Relaxed structures from a DFT study of Ge on In's site at the P core of the perfect 60° dislocation in InP (F-43m)

They can include metastable forms and reference structures, such as a clean host or a free molecule. Learned potentials proposed many of the starting structures, and made any amorphous part.

The defect in the dipole's cell (GeIn287P288), relaxed in r2SCAN:
576
Lattice="19.6787 -20.5315 -0.9592 23.5939 20.5315 0.4259 0 0 16.707" pbc="T T T"
P 23.928 -3.849 -0.066
In 19.055 -2.976 -0.072
In 26.342 -2.994 -0.061
P 16.714 -3.888 0.036
P 21.712 -7.257 0.122
P 29.092 -7.194 0.135
In 24.12 -6.41 0.088
P 31.577 -3.57 0.091
P 21.505 -17.529 0.211
In 23.96 -16.653 0.199
P 24.134 -14.09 0.223
In 26.584 -13.264 0.227
P 26.644 -10.678 0.19
In 21.78 -9.817 0.199
In 29.08 -9.807 0.215
In 16.918 -6.424 0.208
In 31.521 -6.225 0.192
P 11.412 -0.599 0.247
In 16.802 -16.679 0.272
P 16.948 -14.124 0.339
In 19.343 -13.24 0.263
P 19.379 -10.684 0.262
In 14.63 -9.854 0.399
P 14.56 -7.324 0.407
In 34.203 -2.894 0.412
P 12.248 -10.712 0.534
In 12.051 -3.039 0.51
P 42.133 -0.461 0.587
In 37.466 0.44 0.618
In 9.814 -6.595 0.687
P 34.998 -0.412 0.696
P 7.414 -7.331 0.761
P 37.997 2.962 0.772
In 5.406 -2.92 0.933
In 33.445 4.065 0.943
In 35.857 7.302 0.89
P 9.749 -4.071 0.956
P 33.44 6.573 1.004
P 6 -0.432 1.136
In 8.513 0.339 1.132
In 1.305 0.474 1.107
P 31.088 3.185 1.072
In 31.019 10.678 1.108
P 9.201 2.841 1.207
In 28.658 7.354 1.177
P 28.622 9.882 1.209
In 11.788 3.584 1.281
P 11.77 6.234 1.256
P 26.311 6.427 1.303
In 14.186 7.2 1.32
P 14.21 9.816 1.257
P 21.492 9.814 1.343
In 16.645 10.67 1.325
In 23.888 10.696 1.308
P 16.731 13.255 1.328
P 23.965 13.254 1.349
In 26.357 14.155 1.299
P 16.856 2.95 1.442
In 26.446 3.879 1.356
P 19.116 6.387 1.381
In 21.52 7.251 1.369
In 19.176 14.095 1.368
P 19.414 16.658 1.437
P 26.599 16.703 1.42
In 21.869 17.549 1.439
P 14.915 -0.567 1.461
P 24.106 2.959 1.467
In 19.264 3.822 1.471
In 17.259 0.402 1.626
P 22.158 -0.465 1.717
P 29.316 -0.422 1.71
In 24.524 0.425 1.707
P 20.276 -3.851 2.04
In 22.661 -2.991 1.998
In 31.418 0.855 2.02
P 27.675 -3.805 2.064
In 15.523 -3.006 2.107
In 30.121 -2.901 2.117
P 25.375 -7.248 2.189
In 20.493 -6.401 2.206
In 27.799 -6.383 2.206
In 20.345 -16.656 2.306
P 20.52 -14.099 2.347
In 22.938 -13.231 2.312
P 22.991 -10.667 2.29
P 30.279 -10.732 2.316
In 25.416 -9.823 2.271
P 18.113 -7.277 2.298
P 32.734 -7.166 2.304
P 17.929 -17.568 2.352
In 15.805 -13.237 2.44
In 18.193 -9.824 2.356
P 15.81 -10.697 2.478
In 13.385 -6.498 2.511
In 35.206 -6.388 2.454
P 13.244 -3.976 2.519
P 35.399 -3.808 2.508
In 11.054 -9.928 2.639
In 37.914 -2.994 2.571
P 11.036 -7.416 2.712
P 38.56 -0.482 2.7
In 41.008 0.434 2.682
In 34.045 0.682 2.826
In 6.333 -6.429 2.872
In 36.946 3.924 2.875
P 6.555 -3.85 2.999
Ge 8.81 -3.22 2.954
P 34.554 3.166 3.01
P 37.01 6.453 2.966
In 32.257 7.37 3.108
P 9.439 -0.899 3.236
P 2.434 -0.418 3.194
In 4.892 0.48 3.231
P 5.461 2.999 3.249
In 29.913 4.046 3.173
P 32.221 9.886 3.18
In 7.976 3.783 3.271
P 8.104 6.367 3.279
P 29.866 6.557 3.251
In 10.569 7.178 3.328
In 13.007 10.741 3.33
In 27.461 10.747 3.31
In 13.527 0.233 3.414
P 13.131 2.812 3.393
P 27.642 3.012 3.449
P 15.448 6.354 3.424
In 25.117 7.291 3.395
P 17.864 9.805 3.418
P 25.083 9.846 3.389
In 20.283 10.666 3.431
P 27.519 13.297 3.374
In 22.786 14.116 3.443
In 15.551 3.766 3.5
In 22.897 3.843 3.543
P 22.74 6.4 3.459
In 17.871 7.227 3.46
P 20.371 13.233 3.453
P 23.025 16.674 3.52
In 25.439 17.599 3.495
P 20.517 2.967 3.577
P 18.537 -0.46 3.756
P 25.757 -0.473 3.829
In 20.913 0.423 3.771
In 28.076 0.498 3.761
P 23.927 -3.85 4.112
In 19.052 -2.975 4.11
In 26.341 -2.994 4.117
P 16.707 -3.882 4.222
P 21.712 -7.257 4.301
P 29.092 -7.194 4.312
In 24.12 -6.41 4.266
P 31.577 -3.57 4.268
P 11.344 -0.697 4.345
P 21.505 -17.529 4.39
In 23.96 -16.653 4.382
P 24.134 -14.089 4.401
In 26.584 -13.265 4.403
In 19.343 -13.24 4.442
P 19.379 -10.684 4.441
P 26.644 -10.679 4.366
In 21.78 -9.817 4.377
In 29.08 -9.808 4.391
In 16.917 -6.419 4.387
In 31.521 -6.225 4.369
In 16.802 -16.678 4.451
P 16.948 -14.124 4.519
In 14.628 -9.854 4.579
P 14.56 -7.322 4.593
In 12.068 -3.119 4.608
In 34.203 -2.893 4.589
P 12.245 -10.708 4.718
In 9.814 -6.642 4.789
P 42.134 -0.46 4.764
In 37.465 0.44 4.796
P 9.752 -4.115 4.856
P 34.998 -0.411 4.874
P 7.407 -7.339 4.952
P 37.998 2.963 4.951
In 5.405 -2.906 5.105
In 33.445 4.065 5.12
In 35.856 7.304 5.072
P 31.088 3.183 5.249
P 33.44 6.573 5.181
P 6.04 -0.426 5.316
In 8.582 0.344 5.333
In 1.305 0.474 5.287
P 9.213 2.858 5.346
In 31.013 10.67 5.284
P 11.773 6.243 5.43
In 28.656 7.35 5.352
P 14.211 9.819 5.432
P 28.617 9.877 5.386
In 11.796 3.601 5.455
In 26.445 3.877 5.532
P 26.309 6.424 5.479
In 14.189 7.204 5.495
In 21.519 7.251 5.544
P 21.492 9.814 5.517
In 16.646 10.671 5.501
In 23.888 10.696 5.482
P 16.732 13.256 5.504
P 23.966 13.255 5.52
In 19.177 14.096 5.544
In 26.359 14.158 5.474
P 26.599 16.707 5.548
P 14.893 -0.559 5.633
P 16.855 2.948 5.619
P 24.105 2.958 5.643
In 19.263 3.82 5.647
P 19.116 6.385 5.557
P 19.414 16.659 5.614
In 21.869 17.549 5.617
In 17.247 0.399 5.794
P 22.157 -0.466 5.893
P 29.316 -0.422 5.887
In 24.523 0.423 5.883
P 20.275 -3.851 6.219
P 27.675 -3.805 6.241
In 22.659 -2.992 6.176
In 31.418 0.854 6.2
In 15.474 -3.006 6.279
In 30.121 -2.901 6.295
In 25.416 -9.823 6.448
P 25.375 -7.248 6.367
In 20.491 -6.401 6.384
In 27.8 -6.383 6.383
P 17.929 -17.568 6.531
In 20.346 -16.657 6.486
P 20.52 -14.1 6.526
In 22.938 -13.231 6.491
P 22.991 -10.667 6.467
P 30.28 -10.73 6.492
In 18.191 -9.823 6.534
P 18.11 -7.275 6.477
P 32.735 -7.165 6.481
In 15.805 -13.234 6.619
In 35.207 -6.387 6.63
P 15.807 -10.695 6.658
In 13.365 -6.487 6.689
P 13.185 -3.966 6.697
P 35.401 -3.808 6.684
In 37.916 -2.994 6.748
In 11.041 -9.891 6.812
P 11.003 -7.371 6.878
P 38.56 -0.481 6.878
In 41.008 0.434 6.86
In 34.045 0.683 7.004
In 6.282 -6.448 7.061
In 8.763 -3.163 7.078
In 36.946 3.925 7.053
P 37.01 6.453 7.146
P 6.377 -3.913 7.176
P 34.554 3.167 7.187
In 29.913 4.048 7.349
In 32.257 7.374 7.285
P 2.449 -0.423 7.365
In 4.91 0.472 7.408
P 5.471 2.994 7.424
In 7.988 3.773 7.439
P 8.108 6.361 7.45
P 29.867 6.558 7.427
P 32.218 9.89 7.358
P 9.529 -0.74 7.459
In 10.57 7.181 7.506
In 13.009 10.743 7.506
In 27.442 10.723 7.489
In 13.573 0.266 7.624
P 13.141 2.84 7.568
P 27.642 3.011 7.625
P 15.454 6.368 7.601
P 22.733 6.393 7.636
In 17.877 7.234 7.636
In 25.11 7.279 7.572
P 17.867 9.81 7.594
P 25.067 9.83 7.565
In 20.286 10.668 7.607
P 20.374 13.235 7.627
P 27.482 13.262 7.552
In 22.79 14.117 7.616
In 15.559 3.783 7.677
In 22.894 3.837 7.719
P 23.042 16.673 7.688
In 25.466 17.591 7.657
P 20.514 2.963 7.754
P 18.528 -0.46 7.928
In 20.907 0.419 7.944
In 28.075 0.497 7.938
P 25.756 -0.474 8.005
P 23.926 -3.851 8.289
In 19.034 -2.976 8.28
In 26.34 -2.995 8.294
In 24.12 -6.411 8.444
P 16.686 -3.879 8.387
P 31.578 -3.569 8.445
P 26.647 -10.681 8.541
P 21.711 -7.257 8.479
P 29.094 -7.194 8.489
In 31.522 -6.225 8.545
P 21.512 -17.535 8.564
In 16.801 -16.677 8.629
In 23.968 -16.657 8.557
P 24.137 -14.092 8.576
In 26.588 -13.268 8.575
In 19.342 -13.239 8.62
P 19.377 -10.683 8.619
In 21.778 -9.816 8.555
In 29.082 -9.807 8.568
In 16.904 -6.416 8.561
P 11.424 -0.631 8.585
P 16.947 -14.122 8.698
In 14.62 -9.845 8.756
P 14.545 -7.314 8.769
In 12.057 -3.079 8.825
In 34.205 -2.894 8.767
P 12.235 -10.693 8.887
P 42.14 -0.463 8.938
In 9.822 -6.617 9.004
In 37.465 0.441 8.974
P 7.411 -7.336 9.125
P 9.797 -4.129 9.137
P 34.998 -0.411 9.051
P 37.996 2.965 9.13
In 35.852 7.317 9.244
In 5.364 -2.928 9.29
In 33.445 4.068 9.297
P 31.088 3.186 9.425
P 33.439 6.576 9.358
P 6.043 -0.446 9.494
In 8.571 0.387 9.518
In 1.315 0.466 9.459
P 9.214 2.893 9.541
In 28.656 7.348 9.53
In 31.012 10.679 9.463
In 11.798 3.61 9.632
P 11.776 6.253 9.608
P 14.213 9.824 9.61
P 28.617 9.874 9.563
In 26.444 3.875 9.709
P 19.116 6.388 9.734
P 26.308 6.422 9.656
In 14.191 7.21 9.673
In 21.519 7.25 9.722
P 21.488 9.812 9.695
In 16.649 10.674 9.677
In 23.883 10.693 9.661
P 16.734 13.258 9.68
P 23.955 13.25 9.699
In 19.18 14.096 9.719
In 26.345 14.152 9.654
P 26.558 16.701 9.747
P 14.921 -0.554 9.826
P 16.859 2.955 9.796
P 24.104 2.956 9.82
In 19.266 3.823 9.824
P 19.422 16.658 9.787
In 21.88 17.546 9.786
In 17.266 0.407 9.98
P 22.153 -0.466 10.068
P 29.316 -0.422 10.063
In 24.521 0.421 10.058
In 22.651 -2.993 10.349
P 20.263 -3.85 10.39
P 27.675 -3.806 10.417
In 31.418 0.856 10.373
P 25.377 -7.251 10.542
In 15.495 -3.004 10.47
In 30.121 -2.901 10.471
P 22.992 -10.668 10.642
In 25.418 -9.827 10.625
In 20.484 -6.4 10.559
In 27.8 -6.384 10.56
P 17.932 -17.571 10.705
In 20.35 -16.661 10.658
P 20.523 -14.103 10.7
In 22.941 -13.233 10.665
P 30.282 -10.726 10.67
In 18.186 -9.819 10.709
P 18.102 -7.272 10.651
P 32.737 -7.163 10.658
In 15.8 -13.229 10.795
P 15.801 -10.689 10.835
In 35.209 -6.386 10.807
In 13.36 -6.475 10.873
P 13.212 -3.955 10.891
P 35.406 -3.807 10.861
In 37.924 -2.996 10.923
In 11.046 -9.903 11
In 41.011 0.43 11.032
P 11.012 -7.393 11.076
P 38.563 -0.483 11.053
In 6.282 -6.445 11.229
In 34.044 0.684 11.18
In 36.942 3.934 11.229
In 8.78 -3.178 11.284
P 37.004 6.464 11.321
P 6.382 -3.912 11.355
P 34.552 3.168 11.364
P 2.446 -0.427 11.545
In 29.912 4.046 11.527
In 32.255 7.374 11.463
P 32.218 9.887 11.534
P 9.529 -0.738 11.632
In 4.911 0.466 11.576
P 5.475 2.992 11.602
In 7.987 3.795 11.626
P 8.107 6.377 11.632
P 29.865 6.556 11.605
P 13.141 2.843 11.743
In 10.572 7.186 11.684
In 25.111 7.279 11.749
P 25.067 9.829 11.742
In 13.01 10.746 11.684
In 27.442 10.723 11.664
P 27.482 13.261 11.728
In 13.559 0.267 11.787
P 27.642 3.011 11.802
P 15.454 6.368 11.778
P 22.734 6.393 11.813
In 17.876 7.234 11.814
P 17.865 9.81 11.772
In 20.284 10.667 11.785
P 20.369 13.233 11.806
In 22.783 14.114 11.797
In 25.44 17.591 11.85
P 20.515 2.964 11.931
In 15.558 3.784 11.854
In 22.895 3.838 11.896
P 23.023 16.67 11.874
P 18.538 -0.459 12.111
In 20.914 0.421 12.124
In 28.074 0.497 12.114
P 25.755 -0.474 12.181
P 23.925 -3.851 12.461
In 19.041 -2.976 12.464
In 26.339 -2.995 12.468
In 24.119 -6.411 12.617
P 16.694 -3.878 12.582
P 31.578 -3.569 12.621
P 21.511 -17.535 12.741
In 23.967 -16.656 12.73
P 26.646 -10.681 12.722
In 21.779 -9.817 12.728
In 29.081 -9.807 12.746
P 21.711 -7.257 12.651
P 29.093 -7.194 12.666
In 16.905 -6.415 12.742
In 31.522 -6.225 12.723
In 16.803 -16.679 12.8
P 24.137 -14.092 12.753
In 26.588 -13.269 12.762
In 19.343 -13.24 12.792
P 19.378 -10.684 12.79
P 11.42 -0.625 12.769
P 16.948 -14.124 12.868
In 14.619 -9.839 12.936
In 34.205 -2.893 12.941
P 14.544 -7.307 12.952
In 12.058 -3.074 13.005
P 12.235 -10.691 13.08
P 42.135 -0.463 13.116
In 37.466 0.441 13.147
In 9.824 -6.607 13.184
P 34.999 -0.411 13.226
P 7.414 -7.334 13.296
P 37.997 2.964 13.3
P 9.799 -4.121 13.373
In 35.852 7.32 13.429
In 5.364 -2.93 13.458
In 33.445 4.069 13.475
P 33.439 6.576 13.535
In 1.308 0.466 13.633
P 31.088 3.187 13.604
In 31.014 10.68 13.637
P 6.035 -0.447 13.672
In 8.558 0.392 13.675
P 9.211 2.895 13.722
In 28.657 7.35 13.707
P 28.618 9.875 13.739
In 11.796 3.608 13.808
P 11.775 6.251 13.785
P 26.309 6.423 13.833
In 14.19 7.209 13.85
P 14.212 9.824 13.787
In 23.883 10.692 13.838
In 26.345 14.152 13.827
In 26.445 3.877 13.886
P 19.116 6.387 13.911
In 21.519 7.249 13.899
P 21.488 9.812 13.872
In 16.648 10.674 13.856
P 23.955 13.25 13.877
P 16.733 13.258 13.859
In 19.179 14.096 13.9
P 26.558 16.7 13.929
P 14.918 -0.558 13.995
P 16.857 2.952 13.973
P 24.105 2.957 13.997
In 19.264 3.822 14.001
P 19.421 16.658 13.971
In 21.88 17.545 13.977
P 22.158 -0.466 14.247
P 29.316 -0.421 14.24
In 17.263 0.403 14.158
In 24.524 0.423 14.237
In 22.662 -2.992 14.526
In 31.418 0.856 14.55
P 20.278 -3.852 14.566
P 27.674 -3.805 14.593
In 30.121 -2.9 14.647
P 25.375 -7.248 14.718
In 20.491 -6.402 14.734
In 27.799 -6.383 14.736
In 15.482 -3.002 14.656
In 20.347 -16.658 14.832
In 22.938 -13.231 14.841
P 22.991 -10.667 14.818
P 30.28 -10.732 14.848
In 25.416 -9.822 14.801
P 18.112 -7.278 14.824
P 32.734 -7.166 14.835
P 17.929 -17.568 14.881
P 20.52 -14.1 14.875
In 18.192 -9.824 14.883
In 15.805 -13.236 14.968
P 15.809 -10.697 15.004
In 35.206 -6.388 14.984
P 35.4 -3.808 15.038
In 13.36 -6.464 15.056
P 13.188 -3.943 15.094
In 37.915 -2.994 15.1
In 11.042 -9.881 15.188
P 38.56 -0.482 15.229
In 41.009 0.433 15.21
P 11.003 -7.362 15.275
In 6.284 -6.448 15.395
In 34.044 0.682 15.356
In 36.946 3.923 15.403
P 6.383 -3.914 15.531
In 8.767 -3.152 15.498
P 34.554 3.165 15.54
P 37.011 6.451 15.493
In 32.258 7.377 15.64
P 2.435 -0.423 15.723
In 4.889 0.475 15.738
In 29.913 4.05 15.704
P 32.22 9.892 15.71
P 9.533 -0.724 15.794
P 5.468 2.994 15.779
In 7.986 3.773 15.816
P 8.107 6.361 15.816
P 29.868 6.561 15.783
In 27.444 10.724 15.839
P 13.139 2.839 15.92
In 10.57 7.178 15.863
In 25.111 7.28 15.925
P 17.866 9.81 15.949
P 25.068 9.831 15.919
In 13.008 10.742 15.861
P 27.484 13.263 15.903
In 13.561 0.265 15.956
P 27.643 3.013 15.98
In 15.557 3.782 16.03
P 15.453 6.366 15.954
P 22.734 6.394 15.99
In 17.876 7.234 15.991
In 20.285 10.668 15.963
P 20.373 13.234 15.985
In 22.789 14.117 15.976
In 25.465 17.588 16.042
P 20.515 2.964 16.108
In 22.895 3.838 16.073
P 23.041 16.672 16.06
P 18.538 -0.461 16.288
In 20.913 0.422 16.301
In 28.076 0.499 16.292
P 25.757 -0.472 16.359
